Calculated properties

r2SCAN predicts that rock-salt zinc monoxide (210) in Fm3̄m (ZnO-terminated, with ZnO beneath, from the bulk band edges) has an electron affinity χ of 3.8 eV. In the lab, ZnO (wurtzite, P63mc) shows an electron affinity of 4.35 eV.
r2SCAN predicts that BiAlF₆ (011̄2) in R3̄ (F-terminated, with 2 F beneath, from the bulk band edges) has an electron affinity χ of 2.8 eV.